[HSE06] SnGe₃Se₃Te [R3m]: calculated min. direct gap = 0.692 eV
[r2SCAN] HgS [Pmmn]: calculated min. direct gap = 0.310 eV; vs lab value: HgS (α (cinnabar, hexagonal), P3121): band gap 2.0 eV
[r2SCAN+D4] Na4OI2 [I4/mmm], (100) surface, 9.3 Å film: calculated min. direct gap = 2.748 eV
[r2SCAN+rVV10] rhombohedral InSe, free-standing 2D crystal, 2L: calculated min. direct gap = 1.491 eV; vs lab value: bulk InSe (rhombohedral, R3m): smallest direct gap 1.35 eV
[r2SCAN] MgGa2GeO6 [C2/c], (100) surface, 8.3 Å film: calculated min. direct gap = 3.231 eV
[HSE03] TiSi₂C₃(100) surface [Imm2], t_film = 9.4 Å: calculated min. direct gap = 1.569 eV
[r2SCAN+D3(BJ)] Bi₂SSe₂ [R3m], free-standing 2D crystal, 1-layer-thick film: calculated min. direct gap = 1.719 eV
[N12-SX] LaZnPO(100) surface [P4/nmm], t_film = 10.0 Å: calculated min. direct gap = 1.968 eV; vs lab value: bulk LaZnPO (P4/nmm): band gap 1.5 eV (approximate)